First-principles data

Formula, System, Method, Remark, Result
gas-phase reaction AlMe3 + H2S → AlMe2(SH) + CH4, -, ωB97M-V//PBE0-D3(BJ), not checked against measurements, reaction enthalpy ΔH_r at T = 298 K -119.7 kJ/mol; reaction Gibbs free energy at 298 K and 1 bar -116 kJ/mol; reaction Gibbs free energy at 500 K and 1 bar -115 kJ/mol; reaction Gibbs free energy at 700 K and 1 bar -113 kJ/mol
gas-phase ligand exchange SiH2I2 + SiH2Cl2 → SiH2ClI + SiH2ClI, -, ωB97M-V//ωB97X-D3(BJ), not checked against measurements, enthalpy change of the reaction at 298 K 3.3 kJ/mol; reaction Gibbs energy Δ_rG at 100 °C and 1 bar -1.7 kJ/mol; reaction Gibbs energy Δ_rG at 200 °C and 1 bar -3.1 kJ/mol; reaction Gibbs energy Δ_rG at 300 °C and 1 bar -4.6 kJ/mol; reaction Gibbs energy Δ_rG at 400 °C and 1 bar -6.1 kJ/mol
gas-phase abstraction Ir(EtCp)(chd) + CH3 → Ir(cyclo[C(CHCH3)CHCHCHCH])(chd) + CH4, "chd: 1,3-cyclohexadiene", r2SCAN-D4//ωB97X-D3(BJ), the same calculation in ωB97M-V missed its lab check on transition metals' reaction enthalpies, enthalpy change of the reaction at 298 K -70.7 kJ/mol
insertion RhCl(CO)2(g) + SiCl2(g) → Rh(SiCl3)(CO)2(g), -, PBE0-D3(BJ)//ωB97X-D3(BJ), the same calculation in ωB97M-V missed its lab check on transition metals' reaction enthalpies, enthalpy change of the reaction at 298 K -229.8 kJ/mol
the gas-phase ligand exchange B(CH3)3 + AlCl3 → BCl(CH3)2 + Al(CH3)Cl2, -, CCSD(T)//ωB97X-D3(BJ), not checked against measurements, enthalpy change of the reaction at 298 K 43.3 kJ/mol
gas-phase reaction WO3 → WO2 + O, -, rev-vdW-DF2//PBE0-D3(BJ), not checked against measurements, reaction enthalpy Δ_rH at T = 298 K 637.5 kJ/mol
gas-phase reaction Si(CH3)3(OCH3) + Si(OH)2(OSiH3)2 → Si(CH3)3(OSi(OH)(OSiH3)2) + CH3OH, second reactant: a molecular model of a geminal silanol; surface modeled: silica, r2SCAN-D4//ωB97X-D3(BJ), not checked against measurements, enthalpy change of the reaction at 298 K -23.5 kJ/mol
gas-phase reaction ZnMe(NHtBu) → ZnMe(NH2) + Me2C=CH2, -, CCSD(T)//PBE0-D3(BJ), not checked against measurements, reaction enthalpy ΔH_r at T = 298 K 66.1 kJ/mol